DFT results

Q: What does RPBE give for N at the coherent interface of Ir(111) with Ru(0001) (one solute atom per 0.77 nm², matched at 1:1 surface cells, rotated by 0°, Ru strained by 0.5% and 0.5%) (remark: not checked against measurements; an idealized interface, with no sites tried inside the Ru)?
A: The minimum segregation energy over all sites, relative to an interstitial site in bulk Ir (negative if bound) is -0.71 eV.

Q: What does r2SCAN give for B at the Σ5 (310)[001] symmetric tilt grain boundary in fcc Ir (most stable interstitial site, one solute atom per 0.94 nm²) (remark: this method missed its lab check)?
A: The E_seg relative to an interstitial site in bulk Ir (negative if bound) is -1.77 eV.

Task: estimate the RPBE result for N at the coincidence interface between Ir(111) and bcc Ta(110) (one solute per 0.77 nm² of interface, lattice-matched at 6:5 surface cells with a 19.5° twist, mismatch strain of 0.8% and -1.3% taken up by Ta) (remark: not checked against measurements; an idealized interface, with no sites tried inside the Ta).
Answer: minimum segregation energy over all sites, relative to an interstitial site in bulk Ir (negative if bound) -4.57 eV

Q: What does r2SCAN give for C at the coincidence interface of Ir(111) with Ta-terminated WC-type TaN(0001) (most stable interstitial site, one solute atom per 1.02 nm², matched at 16:13 surface cells, rotated by 13.9°, TaN strained by 2.7% and 2.7%) (remark: not checked against measurements; an idealized interface, with no sites tried inside the TaN)?
A: The E_seg relative to an interstitial site in bulk Ir (negative if bound) is -2.22 eV.